Computed values

formula & space group & theory & formation energy [eV/atom] & experiment \\
\hline
Sn$_{3}$N$_{4}$ & I$\bar{4}$3d & PET-OMAD-S+D3(BJ) (machine-learned potential) & 0.1 & - \\
Sr2ZrTiO6 & Fm-3m & PBEsol & -3.3 & - \\
In$_{4}$AlAs$_{5}$ & R3m & LAK & -0.5 & - \\
GaPO4 & Pmc21 & PBE & -1.7 & GaPO4 (trigonal, P3121): formation enthalpy = -1413 kJ/mol \\